formula; space group; method; result
orthorhombic YBiCr2O8; F222; DFT-HSE06; sizes of the largest moments within atomic spheres (Cr) 0.80 μB
triclinic Mg4FeO5; P-1; DFT-HSE06; sizes of the largest moments within atomic spheres (Fe) 3.46 μB
Ba2CaCu2HgO6; P4/mmm; DFT-HSE06; sizes of the largest moments within atomic spheres (Cu) 0.65 μB
triclinic Sr3ZnCoO6; P-1; DFT-HSE06; sizes of the largest moments within atomic spheres (Co) 1.03 μB